Simulation summary

When MoCl5 adsorbed on a-SiO2 with a surface OH coverage of 4.1 per nm² (1.45 nm² supercell) is calculated with r²SCAN+rVV10 (remark: not checked against measurements; one patch of a glass that a learned potential made; the slab has a lower form), the ΔE_ads for the molecularly adsorbed state (negative = stable) is -1.08 eV.